ZnCuAsBr in R3m, isolated sheet, 1-layer
functional: PBE+D3(BJ)
remark: doubtful
WF: 4.98 eV

Zr2Cu in I4/mmm, (110) face, 11.3 Å slab
functional: LDA
WF: 4.17 eV